At the r2SCAN level, a Ga atom (with a share of the trapped electrons; neighbours O at 1.88, 1.90 and 1.91 Å; nearest metal Zn at 2.42 Å; 4.68 Å from the defect) at interstitial H (charge -1; as a hydroxyl; nearest metals Ga at 2.5 Å, Zn at 2.6 Å, Zn at 2.7 Å, Zn at 2.8 Å and Ga at 2.8 Å) in Ga-Zn-O in the amorphous phase (Ga:Zn at. ratio 1:2) (remark: a learned potential made the glass; metals trap two of the electrons, and in HSE06 such forms are almost never as stable as charge +1) shows an increase in s-electron count within the atomic sphere relative to the same atom without the defect of 0.07. At the r2SCAN level, an In atom (with a share of the trapped electrons; neighbours O at 2.14, 2.16, 2.29 and 2.41 Å; nearest metal Ga at 2.66 Å; 1.81 Å from the defect) at an O vacancy (charge 0; the missing O was bonded to 1 In and 2 Ga; nearest metals In at 1.8 Å, Ga at 1.8 Å, Ga at 3.0 Å, Ga at 3.1 Å and Ga at 3.5 Å) in In-Ga-O in the amorphous phase (In:Ga at. ratio 1:5) (remark: a learned potential made the glass) shows an increase in s-electron count within the atomic sphere relative to the same atom without the defect of 0.12.